First-principles data

Task: estimate the PET-OMat-S (machine-learned potential) result for Al6NiRh2Co3 (space group Immm, #71).
Answer: bulk modulus 173 GPa